formula; case; method; remark; result
underdense amorphous InGaZnO4 of density 5.53 g/cm³; "In atom (bonded to 5 O; 1.96 Å from the defect) at an O vacancy (charge +2; the missing O was bonded to 2 In and 2 Zn; nearest metals In at 2.0 Å, Zn at 2.5 Å, In at 2.6 Å, Zn at 3.1 Å and Zn at 3.3 Å)"; DFT (r2SCAN); "such values missed their lab check, which had only other elements; a learned potential made the glass; includes a lasting rearrangement of the glass"; "¹¹⁵In NMR quadrupolar coupling parameter C_Q 106 MHz; electric field gradient asymmetry parameter 0.16"
amorphous mixed oxide of indium, gallium and zinc in the atomic proportions 4:2:3; "In atom (bonded to 5 O; to 6 O without the defect; 2.51 Å from the defect) at an O vacancy holding one H (charge +1; as H on metal; the missing O was bonded to 3 In; nearest metals In at 2.0 Å, In at 2.5 Å, Zn at 2.8 Å, In at 2.9 Å and In at 3.3 Å)"; DFT (r2SCAN); "such values missed their lab check, which had only other elements; a learned potential made the glass"; "¹¹⁵In NMR quadrupolar coupling parameter C_Q 287 MHz; electric field gradient asymmetry parameter 0.38"
amorphous indium-gallium oxide (1:1 In:Ga); In atom (bonded to 6 O at 2.04 to 2.40 Å), defect-free, quenched sample 2; DFT (r2SCAN); "such values missed their lab check, which had only other elements; a learned potential made the glass"; "¹¹⁵In NMR quadrupolar coupling parameter C_Q -349 MHz; electric field gradient asymmetry parameter 0.42"
amorphous In2O3; "In atom (bonded to 6 O; 3.56 Å from the defect) at an O vacancy (charge +2; the missing O was bonded to 3 In; nearest metals In at 2.1 Å, In at 2.1 Å, In at 2.3 Å, In at 3.5 Å and In at 3.6 Å)"; HSE06 on r²SCAN geometries; "such values missed their lab check, which had only other elements; a learned potential made the glass; includes a lasting rearrangement of the glass"; ¹¹⁵In NMR quadrupolar coupling parameter C_Q -148 MHz
amorphous mixed oxide of indium, gallium and zinc in the atomic proportions 10:1:1; In atom (bonded to 6 O at 2.08 to 2.38 Å), defect-free, quenched sample 4; DFT (r2SCAN); "such values missed their lab check, which had only other elements; a learned potential made the glass; the sign means little, as η is near 1"; "¹¹⁵In NMR quadrupolar coupling parameter C_Q 152 MHz; electric field gradient asymmetry parameter 0.99"
amorphous In-Ga oxide (In:Ga = 3:1); "In atom (bonded to 5 O; to 6 O without the defect; 2.28 Å from the defect) at an O vacancy (charge 0; the missing O was bonded to 4 In; nearest metals In at 1.9 Å, In at 2.1 Å, In at 2.3 Å, In at 3.0 Å and Ga at 3.2 Å)"; HSE06 on r²SCAN geometries; "such values missed their lab check, which had only other elements; a learned potential made the glass; it may ionize in a larger cell"; ¹¹⁵In NMR quadrupolar coupling parameter C_Q 122 MHz
amorphous In-Zn oxide (In:Zn = 1:3); "In atom (bonded to 4 O and 1 H; to 5 O without the defect; 1.87 Å from the defect) at an O vacancy holding one H (charge +1; as H on metal; the missing O was bonded to 2 In and 2 Zn; nearest metals Zn at 1.8 Å, In at 2.2 Å, In at 2.4 Å, Zn at 2.6 Å and Zn at 3.0 Å)"; DFT (r2SCAN); "such values missed their lab check, which had only other elements; a learned potential made the glass"; "¹¹⁵In NMR quadrupolar coupling parameter C_Q 288 MHz; electric field gradient asymmetry parameter 0.23"
amorphous indium-zinc oxide (2:1 In:Zn); "In atom (bonded to 5 O; to 6 O without the defect; 3.30 Å from the defect) at interstitial H (charge -1; as H on metal; nearest metals Zn at 1.7 Å, In at 2.0 Å, Zn at 2.7 Å, In at 2.8 Å and In at 3.2 Å)"; DFT (r2SCAN); "such values missed their lab check, which had only other elements; a learned potential made the glass; usually not the lowest form at this charge; the sign means little, as η is near 1"; "¹¹⁵In NMR quadrupolar coupling parameter C_Q 162 MHz; electric field gradient asymmetry parameter 1"